Within r²SCAN, ScCuSe2 (P-3m1) is found to have an orientationally averaged effective hole mass (harmonic average) of 0.289 m_e.
Y3NO3 (R-3m) was studied in GGA-PBEsol, where its orientationally averaged effective hole mass (harmonic average) equals 0.870 m_e, its arithmetic mean of the Voigt and Reuss shear moduli equals 51.12 GPa, its Young's modulus (Voigt–Reuss–Hill average) equals 136.9 GPa, its second-order elastic constant C11 equals 212.9 GPa and its second-order elastic constant C12 equals 116.0 GPa.
SrScInO4 (Cmc21) was studied in GGA-PBEsol (remark: doubtful), where its orientationally averaged effective hole mass (harmonic average) equals 2.270 m_e.
MgZn5Te6 (P3m1) was studied in r²SCAN, where its orientationally averaged effective hole mass (harmonic average) equals 0.308 m_e.
AuAl3As2Se2 (P-4m2) was studied in GGA-PBEsol, where its orientationally averaged effective hole mass (harmonic average) equals 0.198 m_e.
RhAlBr6 (C2) was studied in rVV10, where its orientationally averaged effective hole mass (harmonic average) equals 1.945 m_e, its arithmetic mean of the Voigt and Reuss shear moduli equals 12.30 GPa, its Young's modulus (Voigt–Reuss–Hill average) equals 31.34 GPa and its Poisson's ratio (Hill) equals 0.275.
AgCuZnSiTe4 (I-4) was studied in r²SCAN, where its orientationally averaged effective hole mass (harmonic average) equals 0.180 m_e.
Within WC, ordered Cd0.8Hg0.2S0.8Se0.2 (R3m) is found to have an orientationally averaged effective hole mass (harmonic average) of 0.217 m_e.
ordered KCuSe0.75S0.25 (Imm2) was studied in r²SCAN, where its orientationally averaged effective hole mass (harmonic average) equals 0.254 m_e, its maximum phonon frequency at Γ (simulation cell) equals 276.8 cm⁻¹ and its excess enthalpy over a mechanical mixture of P63/mmc KCuSe and P63/mmc KCuS equals 4.075 meV/atom.
BeZn5O6 (P31m) was studied in mBJ, where its orientationally averaged effective hole mass (harmonic average) equals 1.264 m_e.
ordered Ba0.25Sr0.5Ca0.25Se0.75S0.25 (Pm) was studied in optB88-vdW, where its orientationally averaged effective hole mass (harmonic average) equals 0.448 m_e and its excess enthalpy over a mechanical mixture of P2/m BaSr2CaSe4 and P2/m BaSr2CaS4 equals 10.86 meV/atom.
Within mBEEF, ScInO3 (Pna21) (remark: doubtful) is found to have an orientationally averaged effective hole mass (harmonic average) of 2.416 m_e.
LiTlS (P4/nmm) was studied in r2SCAN+rVV10, where its orientationally averaged effective hole mass (harmonic average) equals 0.784 m_e.
SrPbHf2S6 (Imm2) was studied in r²SCAN, where its orientationally averaged effective hole mass (harmonic average) equals 0.936 m_e, its arithmetic mean of the Voigt and Reuss shear moduli equals 32.15 GPa, its Young's modulus (Voigt–Reuss–Hill average) equals 85.09 GPa, its maximum phonon frequency at Γ (simulation cell) equals 430.3 cm⁻¹, its Poisson's ratio (Hill) equals 0.324 and its polycrystalline longitudinal sound velocity equals 4.554 km s⁻¹.
Within MN12-L, ordered MgSe0.5Te0.5 (R-3m) is found to have an orientationally averaged effective hole mass (harmonic average) of 0.410 m_e.
Fr2NaAlF6 (Fm-3m) was studied in mTASK, where its orientationally averaged effective hole mass (harmonic average) equals 4.170 m_e.
KMg4Sb3 (R-3m) was studied in GGA-PBEsol, where its orientationally averaged effective hole mass (harmonic average) equals 0.258 m_e, its arithmetic mean of the Voigt and Reuss shear moduli equals 19.01 GPa, its Young's modulus (Voigt–Reuss–Hill average) equals 46.88 GPa, its second-order elastic constant C11 equals 65.89 GPa and its second-order elastic constant C12 equals 25.09 GPa.
ordered Cs0.5Rb0.5In0.5Ga0.5O2 (I-4) was studied in r²SCAN, where its orientationally averaged effective hole mass (harmonic average) equals 2.271 m_e, its maximum phonon frequency at Γ (simulation cell) equals 740.5 cm⁻¹ and its excess enthalpy over a mechanical mixture of I-4 CsRbGa2O4 and I-4 CsRbIn2O4 equals 6.041 meV/atom.
Within r²SCAN, Sr2Bi2O2S3 (C2/m) is found to have an orientationally averaged effective hole mass (harmonic average) of 0.552 m_e.
BaSrCdMoO6 (F-43m) was studied in LDA+U (remark: doubtful), where its orientationally averaged effective hole mass (harmonic average) equals 0.658 m_e.
Cs4BeAs2 (R-3m) was studied in v2-sregTM, where its orientationally averaged effective hole mass (harmonic average) equals 1.303 m_e.
Within MS1, Pb4O2F2IBr (Cmm2) is found to have an orientationally averaged effective hole mass (harmonic average) of 1.427 m_e and an excess enthalpy over a mechanical mixture of Cmme Pb2OFI and Cmme Pb2OFBr of 3.041 meV/atom.
Within r²SCAN, Cd4SnSe5 (Imm2) is found to have an orientationally averaged effective hole mass (harmonic average) of 2.277 m_e.
Within GGA-PBEsol, lithium tetraiodozincate (Li2ZnI4) (Cmmm) is found to have an orientationally averaged effective hole mass (harmonic average) of 0.661 m_e, an arithmetic mean of the Voigt and Reuss shear moduli of 12.11 GPa, a Young's modulus (Voigt–Reuss–Hill average) of 29.93 GPa, a Poisson's ratio (Hill) of 0.236 and a polycrystalline longitudinal sound velocity of 2.676 km s⁻¹.
AgH4MoNSe4 (I-4) was studied in rMGGAC, where its orientationally averaged effective hole mass (harmonic average) equals 1.244 m_e.
MgHfGeO5 (Cmc21) was studied in TM (remark: doubtful), where its orientationally averaged effective hole mass (harmonic average) equals 2.640 m_e.
Ba2SrTi3O9 (P3m1) was studied in r²SCAN (remark: doubtful), where its orientationally averaged effective hole mass (harmonic average) equals 1.176 m_e.
potassium indium double tungstate (KInW2O8) (P-3m1) was studied in optB88-vdW (remark: doubtful), where its orientationally averaged effective hole mass (harmonic average) equals 2.820 m_e.
Within WC, CdSiF6 (R-3) is found to have an orientationally averaged effective hole mass (harmonic average) of 2.699 m_e.
Within LDA, ordered Ga0.2Al0.8P0.4As0.6 (Imm2) is found to have an orientationally averaged effective hole mass (harmonic average) of 0.266 m_e.
Within LDA, Cd3ZnSeTe3 (R3m) is found to have an orientationally averaged effective hole mass (harmonic average) of 0.128 m_e.
Within GGA-PBEsol, Al2B4N3P3 (C222) (remark: doubtful: the gap is so narrow that the bands may be inverted) is found to have an orientationally averaged effective hole mass (harmonic average) of 0.529 m_e.